BaLa5Se8 (I-4, #82) (keeping the BaLa5S8 lattice) was studied in DFT (PBEsol), where its elastic constant C33 equals 206.2 GPa, its elastic constant C44 equals 44.28 GPa, its Poisson's ratio (Hill average) equals 0.296, its longitudinal speed of sound in a polycrystal equals 4.916 km/s, its transverse speed of sound in a polycrystal equals 2.646 km/s and its elastic Debye temperature equals 306.8 K.
Within rev-vdW-DF2, Sn2PtS6 (P-3m1) is found to have a volume of 21.4 Å³/atom.
Ga2TeS (P3m1) (P3m1 order with 17% unlike pairs) was studied in HSE06+D3, where its energy relative to the P-3m1 order with 0% unlike pairs equals 0.254 meV/atom.
NaCl-type MgTe was studied in DFT (PBEsol), where its median energy of the optical transitions equals 4.201 eV.
Within HSE06 hybrid DFT, Mg2MnIBr5 (Cm, #8) (AFM stacking of FM (110) layers) is found to have a calculated band gap of 4.67 eV.
Within EAM (force field), FeCo6Pt7 (C2/m, #12) (remark: without LO-TO splitting) is found to have a top optical phonon of 244 cm-1.
Within MACE-MPA-0 (machine-learned potential), InSbTe2 (P4/mmm) (remark: without LO-TO splitting) is found to have a top optical phonon of 94 cm-1.
TiAlRu (Pmma, #51) was studied in r2SCAN meta-GGA, where its lattice constant a equals 12.19 Å, its lattice constant b equals 3.853 Å, its lattice constant c equals 7.667 Å, its density equals 6.487 g/cm³ and its mean distance to the nearest neighbour equals 2.596 Å.
Cr4BC (I422) (+1.6% biaxial strain in the (001) plane) was studied in MN12-SX, where its calculated band gap equals 0.00 eV.
Within DFT (PBEsol), LuSc2InN4 (P2/m, #10) is found to have a lowest optical phonon at the zone centre (negative if imaginary) of 108.6 cm⁻¹.
C9H5N (P-1, #2) ((010) biaxial strain, ε = -1.5%) was studied in r²SCAN+D3(BJ), where its longest distance from H to its first shell of neighbours equals 1.086 Å and its strain normal to the (010) plane equals 0.447 %.
MnFeCoNi (Pmmm) was studied in DFT (PBEsol), where its net moment equals 0.00 μB/atom. Measurements on MnFeCoNi (fcc, Fm-3m) find a saturation moment per atom of 0.19 μB (as-cast, not at 0 K).